Simulation summary

tetragonal TiZr2HfN4 [I-4m2, tetragonal], neutral missing nitrogen atom (next to 2 Hf, 1 Ti and 3 Zr), 32-atom supercell, elemental reference states by DFT-r2SCAN -> energy of formation 3.67 eV
orthorhombic Zn6Zr5Y [Immm, orthorhombic], neutral missing zirconium atom (site 1 of 3), 24-atom supercell, elemental reference states by DFT-PBEsol -> energy of formation 1.98 eV